First-principles data

1. amorphous AlN with one added Sb atom, E_F − E_VBM = E_g/2: DFT-r2SCAN (remark: not checked against measurements; a learned potential made the glass) lowest-energy charge state 1 e